DFT results

An O atom (neighbours Zn at 2.09 Å (which has 3 O), In at 2.10 Å (6 O), In at 2.25 Å (5 O), In at 2.33 Å (6 O); 2.57 Å from the defect) at an O vacancy (charge 0; the missing O was bonded to 1 In, 1 Ga and 2 Zn; nearest metals Zn at 1.5 Å, Ga at 2.0 Å, Zn at 2.3 Å, In at 2.9 Å and Ga at 3.3 Å) in amorphous-phase InGaZnO4 was studied in LAK on r2SCAN geometries (remark: such values missed their lab check; a learned potential made the glass), where its quadrupole coupling C_Q of ¹⁷O equals 1.91 MHz and its field-gradient asymmetry η equals 0.17.
Within RPBE//r2SCAN+rVV10, the reaction O(surface) + Br2(g) → 2 Br(surface) + 1/2 O2(g) on initially clean monoclinic HfO2(-111) with 6.9 O per nm² each replaced by 2 Br (1.31 nm² surface cell) (remark: not checked against measurements; a rebuilt layer, which a real surface needn't reach) is found to have a mean reaction energy (from zero up to this coverage) of 1.40 eV.
Within r2SCAN on r2SCAN+rVV10 geometries, an O atom (in C4H10AlO4; bonded to 2 O) of the adsorbed product of the step O-AlMe(OiPr)* + O3 → O-Al(OiPr)(CH2-OOOH)* (earlier: AlMe2(OiPr) monomer binds at O-H and loses Me as CH4) on hydroxylated α-cristobalite SiO2(101) (single silanols, 4.9 OH/nm²) (surface coverage 0.61 nm⁻²) (remark: the product may have lower forms; less sure, as electrons probably drifted into a level that the hole pulls down) is found to have a Bader charge of O (with the core hole, counting its charge) of 0.05 e and an adsorbate's gain of Bader electrons with the core hole (which overstates the charge transfer) of 0.16.
The H_i-V_O associate in hafnon (HfO4Si) (charge -1, C1 symmetry, local vibrational mode: the highest of 2) was studied in r2SCAN meta-GGA, where its harmonic wavenumber equals 1529 cm-1.
Si(100)-(2×1) with one H on each dimer atom and adsorbed Si2Cl6 (0.85 intact molecules per nm²) was studied in r2SCAN+rVV10, where its shortest nonbonded distance from adsorbate Si to surface H equals 2.76 Å, its largest change in Si-Si bond length on adsorption equals 0.033 Å and its largest change in Si-Cl bond length on adsorption equals 0.005 Å.
CaNi2Si (space group P6_3/mmc, No. 194) was studied in HSE06 hybrid DFT (remark: not checked against measurements), where its ballistic conductance per area (across the (0001) plane) equals 0.352 ×10¹⁵ S/m², its ballistic conductance per area (across the (10-10) plane) equals 0.868 ×10¹⁵ S/m², its ballistic conductance per area (across the (11-20) plane) equals 0.859 ×10¹⁵ S/m², its ballistic conductance per area (across the (10-11) plane) equals 0.829 ×10¹⁵ S/m² and its ballistic conductance per area (mean over all planes) equals 0.725 ×10¹⁵ S/m².
the reaction SiC* → C* + Si* on Ru(10-15) was studied in optB88-vdW//rev-vdW-DF2 (remark: not checked against measurements), where its reaction energy (each species adsorbed separately) equals -0.91 eV.
Within DFT (PBEsol), Mo (space group Im-3m, No. 229) (stretched along [100] with all other stress components relaxed to a constant 4 GPa hydrostatic pressure, stress and strain in excess of their hydrostatic values) is found to have a true tensile stress (at 12.5% tensile strain) of 31.1 GPa, a true tensile stress (at 13.8% tensile strain) of 30.4 GPa and a true tensile stress (at 15% tensile strain) of 28.8 GPa.